Simulation summary

compound; space group; system; method; remark; result
C20H8Br2Mn2O8S2; No. 2; -; LDA; doubtful; hole effective mass (harmonic mean over directions) 4.662 mₑ
ordered Cd0.2Mg0.8S0.6Te0.4; No. 44; -; HSE06; -; calculated energy band gap 2.25 eV
VPt2S6; No. 164; 2 GPa; PBEsol+DMFT; -; "largest lasting magnetic moment of any d shell in the paramagnetic regime 1.153 μB; largest unscreened (instantaneous) d-shell local moment 2.033 μB; QP mass enhancement 2.006"
MgCrRh2; No. 123; -; r²SCAN; -; V/N 14.2 A^3/atom